[r2SCAN] fluorine incorporated in place of oxygen in an amorphous InGaZnO4 network quenched at 270 kelvin per picosecond, O site with bonds of 1.83 Å to Ga, 2.02 Å to Zn, and 2.14 and 2.21 Å to In before substitution (remark: a learned potential made the glass; not checked against measurements; one site in one model; in a larger cell the conduction band may take its electrons; includes a lasting rearrangement of the glass): transition level (+1/-1) below Ec = -0.80 eV